Calculated properties

## Fe3(BO3)2 in Pnnm
r²SCAN+U results
formation energy from the elements: -2.04 eV atom⁻¹

## Al23GdSi6O48 in Pm
PBE0 results
computed band gap E_g: 7.17 eV

## MoLi3NaO5(010) surface in P-1
r²SCAN+U results
specific surface energy: 0.51 J m-2

## Ti4ZnPb3O12(10-11) surface in R3
r²SCAN results
specific surface energy: 0.75 J m-2

## Tb4O4(O2)Cl2 in R-3m
HSE06 results
volume per atom: 17.6 Å³/atom

## Zr2Hf4BeCl12 in P-1
r²SCAN+rVV10 results
volume per atom: 22.7 Å³/atom

## CdCu2SiS4(230) surface in Pc
r²SCAN results
remark: perhaps lowered by a distortion
specific surface energy: 0.41 J m-2

## NdAg7Mn7InF48 in P1
r²SCAN+U results
elastic shear modulus: 15 GPa
modulus of elasticity in tension: 39 GPa